Simulation summary

Task: estimate the r²SCAN+rVV10 result for CsScMnBr6 (P312).
Answer: magnetic moment per atom 0.56 μB per atom

Q: What does EV93 give for a (100) film of TaNb2W2Mo (about 10 Å thick (on the ordered crystal's own axes), with Co for the outermost Mo)?
A: The magnetic moment per atom is 0.09 μB per atom.

Q: What does HSE06 give for a (001) slab of Ba2NiN2 (#139) (12.6 Å thick layer)?
A: The magnetic moment per atom is 0.40 μB per atom.

Q: What does r²SCAN give for a (10-11) slab of Co4Pd (#166) (6.6 Å thick layer)?
A: The magnetic moment per atom is 1.59 μB per atom.

Q: What does HSE06 give for a (10-11) slab of Ni2H (#164) (9.6 Å thick layer)?
A: The magnetic moment per atom is 0.51 μB per atom.

Q: What does optPBE-vdW give for a (10-10) slab of CuAuO2 (#194) (12.9 Å thick layer)?
A: The magnetic moment per atom is 0.10 μB per atom.

Task: estimate the HSE06 result for a (101) slab of Co5InAl4 (#123) (5.6 Å thick layer).
Answer: magnetic moment per atom 0.67 μB per atom

Task: estimate the PBEsol result for the (11-20) surface of Fe3Co5 (P3m1) (6.1 Å film) (remark: doubtful: the cells may differ in a second way, such as a distortion that only some of them made, so their differences needn't come from the stated change).
Answer: magnetic moment per atom 2.06 μB per atom